First-principles data

Within MACE-MPA-0 (machine-learned potential), monoclinic SnCd3Se2Te2 (space group No. 12) is found to have a volume of 27.3 Å³/atom.